| formula | case | theory | remark | harmonic wavenumber of the band's lowest mode [cm-1] | harmonic wavenumber of the band's highest mode [cm-1] | harmonic wavenumber (as seen by a field normal to the surface) [cm-1] | harmonic wavenumber (as seen by a field parallel to the surface) [cm-1] |
|---|---|---|---|---|---|---|---|
| α-cristobalite SiO2(101) with 4.9 single silanols per nm² | band of the O-H stretch of weakly hydrogen-bonded OH bonded to Si (the higher in wavenumber of 2 such; 2 modes per cell) at the reacting site before the step Zr-O-H* + HfCl4 → Zr-O-HfCl3* + HCl (earlier: ZrCl4 binds at O-H and loses Cl as HCl, then H2O replaces the grafted group's Cl with OH, releasing HCl (three times)), 1.6 nm² cell | r2SCAN+rVV10 | such values missed their lab check in r2SCAN+rVV10 | 3748 | 3775 | 3751 | 3762 |